{"compound": "SrPt5Si2", "space_group": "Immm, #71", "method": "r2SCAN meta-GGA", "plasma frequency [eV]": 4.16, "rms Fermi velocity [×10⁵ m/s]": 6.07, "resistivity times mean free path [×10⁻¹⁶ Ω m²]": 18.2, "lowest plasma frequency [eV]": 3.10, "highest plasma frequency [eV]": 5.51, "resistivity times mean free path along best axis [×10⁻¹⁶ Ω m²]": 10.5}
{"compound": "Pd6CuZn", "space_group": "P4/mmm", "method": "r2SCAN meta-GGA", "plasma frequency [eV]": 6.18, "rms Fermi velocity [×10⁵ m/s]": 4.42, "resistivity times mean free path [×10⁻¹⁶ Ω m²]": 6.96, "lowest plasma frequency [eV]": 6.11, "highest plasma frequency [eV]": 6.32, "resistivity times mean free path along best axis [×10⁻¹⁶ Ω m²]": 6.75}